DFT results

According to r2SCAN, rhombohedral FeNaS2 (R3, rhombohedral) has a largest local moment of 3.47 μB, a magnetization of 0.00 T and an energy advantage of parallel spin alignment over the best alternative arrangement of -436 meV per magnetic atom.